First-principles data

| compound | system | method | remark | in-plane IR intensity per cell (x + y) [km/mol] |
|---|---|---|---|---|
| (101) surface of α-cristobalite SiO$_2$ with 4.9 Q³ silanols/nm² | band of the Hf-Cl stretch of Cl bonded to Hf (the higher in wavenumber of 2 such; one mode per cell) at the reacting site after the step O-HfCl3* + N2H4 → O-HfCl2(NHNH2)* + HCl (earlier: HfCl4 binds at O-H and loses Cl as HCl), 1.6 nm² cell | GGA-PBEsol | not checked against measurements; another conformer than in r2SCAN+rVV10; the product may have lower forms; less sure, as it couples to atoms that were held; rough, from few k-points | 220 |